In3P2As (P-4m2), P-4m2 order with 22% unlike pairs
functional: PET-OMAD-S (machine-learned potential)
energy per atom referenced to the P-4m2-ordered phase with 44% unlike pairs: -0.005 meV/atom